formula	symmetry	case	theory	remark	result
Ag3ZnIn8	-	(111)-cut slab, about 11 Å thick, with Al for the outermost In	HSE06 hybrid DFT	-	calculated bandgap energy 0.00 eV
Ba3PtAs4	Immm	neutral helium interstitial defect (He_i), 40-atom cell, from the pure elements	PET-OMAD-S (machine-learned potential)	-	E_form 0.36 eV
Fe9Se2S6	I4/mmm	-	HSE06 hybrid DFT	doubtful	largest atomic spin magnetic moment 3.117 μB
HfTi3Cu2	P4mm	(110) surface, 4.2 Å film	HSE06 hybrid DFT	-	density of electronic states g(E) within roughly 0.2 eV on either side of the Fermi level 0.998 states/eV per atom
Mg3MoN3	Cmcm	(001) surface, 6.7 Å film	HSE06 hybrid DFT	doubtful: it includes the strain energy of another functional's geometry	surface formation energy 0.94 J m-2
Rh2O3(II)	-	(100) slab, 10.8 Å film	r²SCAN+SOC	-	E_vac − E_VBM 4.71 eV
ordered NbAs0.5P0.5	C2	-	r2SCAN meta-GGA	-	a-axis length 10.75 Å; unit-cell parameter b 11.60 Å; cell length c 4.811 Å; angle β between the conventional lattice vectors a and c 116.5 degrees
CaZn11	I41/amd	cadmium atom occupying a zinc lattice site (Cd_Zn) (site 1 of 3), 1 in 22	r2SCAN meta-GGA	-	substitution energy 0.06 eV
CaLa3Pt2	Pmc21	(110) surface, 13.0 Å film	PET-OMat-S (machine-learned potential)	-	surface formation energy 0.59 J m-2
cubic perovskite KTaO3	-	aluminum atom occupying a tantalum lattice site (Al_Ta), 1 in 8	LAK	doubtful: it includes the strain energy of another functional's geometry	substitution energy 6.09 eV
Ba2RuO2Se2(010) slab	C2/m	8.0 Å film	DFT (PBEsol)	-	largest atomic spin magnetic moment 1.134 μB
Zr8In2C3N3	P-3m1	neutral zirconium monovacancy (V_Zr) (next to 6 N), 48-atom cell	MS-PBEl	-	density of electronic states g(E) within roughly 0.4 eV on either side of the Fermi level 0.303 states/eV per atom
Cs3MnH5	I4/mcm	neutral lithium interstitial defect (Li_i), 36-atom cell, from the pure elements	r²SCAN+rVV10	-	E_form 0.72 eV
NbWSi3C5	P3m1	neutral carbon monovacancy (V_C) (site 3 of 5), 40-atom cell	BEEF-vdW	-	density of electronic states g(E) within roughly 0.4 eV on either side of the Fermi level 0.341 states/eV per atom
Cu2ZnCl4	I-42m	-	DFT (PBEsol)	-	calculated bandgap energy 1.30 eV
Rh3CoNi12	P4/mmm	-	PET-OMat-S (machine-learned potential)	-	B_0 196 GPa